## Au2 In1 Sc3 (P4/mmm, #123)
OFR2 results
E_f: -0.7 eV atom⁻¹

## Co1 Ir2 W1 (Cmcm, #63)
r²SCAN results
remark: doubtful: it includes the strain energy of another functional's geometry
E_f: -0.2 eV atom⁻¹

## Cu2 Li1 S3 Se1 Ta1 (Ima2, #46)
PBEsol results
E_f: -0.8 eV atom⁻¹

## Mo1 Pt3 S8 (C2/m, #12)
vdW-DF-C09 results
remark: not the ground state; doubtful: it includes the strain energy of another functional's geometry
E_f: -0.5 eV atom⁻¹